DFT results

crystal, system, theory, remark, result
hexagonal Hf (0001) contact on monoclinic Sr2B2O5 (001), -, r2SCAN+rVV10 with HSE06 band edges, this method failed a lab check: a barrier's change between two metals on one substrate, ΦBn 1.44 eV; ΦBp 4.72 eV
hexagonal Pd2Si (0001) contact on trigonal MgBr2 (0001), -, r2SCAN+rVV10 with HSE06 band edges, this method failed a lab check: a barrier's change between two metals on one substrate, ΦBn 1.04 eV; ΦBp 4.42 eV
cubic Mo (110) contact on cubic Th3P4 (110), -, r2SCAN+rVV10 with HSE06 band edges, this method failed a lab check: a barrier's change between two metals on one substrate, ΦBn -0.23 eV; ΦBp 0.77 eV
CoZn13 on SiGe(001), -, r2SCAN with HSE06 band edges, this method failed its lab check, ΦBn 0.72 eV; ΦBp 0.31 eV
Ga_Si at the PtSi(001)/Si(001) interface, 0.84×10¹⁴/cm², HSE, an idealized interface; the same calculation in r2SCAN failed its lab check, electron injection barrier at the contact 0.99 eV; ΦBp 0.16 eV
TaN/CdZnTe2 (001) stack, -, r2SCAN with HSE06 band edges, this method failed a lab check: a barrier's change between two contacts on one III–V crystal; this method failed a lab check: a barrier's change between two nitrides or other such compounds on Si or Ge, ΦBn 0.63 eV; ΦBp 0.85 eV
YAlO3 (001)/Ti (0001) interface, -, r2SCAN+rVV10 with HSE06 band edges, -, ΦBn 2.69 eV
NiAs2/6H-SiC (0001) stack, -, r2SCAN with HSE06 band edges, this method failed its lab check, ΦBn 0.92 eV; ΦBp 1.99 eV
SrGe/AlGaSb2 (110) stack, -, r2SCAN with HSE06 band edges, this method failed its lab check, ΦBn 0.49 eV; ΦBp 0.35 eV
Cr2AlC on 4H-SiC(000-1), -, r2SCAN with HSE06 band edges, this method failed its lab check, ΦBn 2.34 eV; ΦBp 0.80 eV
"Ti5Si3(0001)//Si0.5Ge0.5(111) interface, In on Ge/Si site", 1.88×10¹⁴/cm², HSE, another sort of site lies lower; an idealized interface; the same calculation in r2SCAN failed its lab check, electron injection barrier at the contact 0.69 eV; ΦBp 0.23 eV
cubic NdPt2 (111) contact on monoclinic La2SiO5 (010), -, r2SCAN+rVV10 with HSE06 band edges, this method failed a lab check: a barrier's change between two metals on one substrate; 4f levels left out, ΦBn 2.25 eV; ΦBp 4.00 eV
MoN/H-terminated diamond (110) stack, -, r2SCAN with HSE06 band edges, this method failed its lab check, ΦBn 4.88 eV; ΦBp 0.42 eV
Yb/AlAs (001) stack, -, r2SCAN with HSE06 band edges, this method failed a lab check: a barrier's change between two contacts on one III–V crystal; this method failed a lab check: a barrier's change between two nitrides or other such compounds on Si or Ge, ΦBn 0.07 eV; ΦBp 1.93 eV
WRh3/Ge (001) stack, -, r2SCAN with HSE06 band edges, this method failed its lab check, ΦBn 0.64 eV; ΦBp 0.01 eV
P-3m1 PtSe2(0001) on P-3m1 La2O2S(01-11), -, r2SCAN+rVV10 with HSE06 band edges, this method failed a lab check: a barrier's change between two metals on one substrate, ΦBn 2.82 eV; ΦBp 1.26 eV
PdSn3/BP (001) stack, -, r2SCAN with HSE06 band edges, this method failed its lab check, ΦBn 0.73 eV; ΦBp 1.22 eV
NbSe2/1L SnS2 junction, -, r2SCAN+rVV10 with HSE06 band edges, "this method failed a lab check: a barrier's change between two contacts, against spectra", ΦBn 0.763 eV; ΦBp 1.70 eV
monoclinic Ni3Sn4 (100) contact on rhombohedral YOF (0001), -, r2SCAN+rVV10 with HSE06 band edges, this method failed a lab check: a barrier's change between two metals on one substrate, ΦBn 2.56 eV; ΦBp 4.10 eV
ZrSi2/AlSb (110) stack, -, r2SCAN with HSE06 band edges, this method failed a lab check: a barrier's change between two contacts on one III–V crystal; this method failed a lab check: a barrier's change between two nitrides or other such compounds on Si or Ge, ΦBn 0.79 eV; ΦBp 0.78 eV
LaOs2/ZnO (10-10) stack, -, r2SCAN with HSE06 band edges, this method failed its lab check, ΦBn -0.11 eV; ΦBp 2.61 eV
"IrSi/Si (110) stack, with segregated W", -, r2SCAN with HSE06 band edges, this method failed its lab check, ΦBn 0.63 eV; ΦBp 0.49 eV
"Y dopant on the interfacial Co site of the CoSi2(001)/Si(001) contact, sevenfold interface structure", 1.69×10¹⁴/cm², HSE, another sort of site lies lower; a lone dopant may differ; an idealized interface; the same calculation in r2SCAN failed its lab check, electron injection barrier at the contact 0.26 eV; ΦBp 0.89 eV
P6/mmm NbB2(10-11) on P4/nmm ThOS(001), -, r2SCAN+rVV10 with HSE06 band edges, this method failed a lab check: a barrier's change between two metals on one substrate, ΦBn -0.30 eV; ΦBp 2.14 eV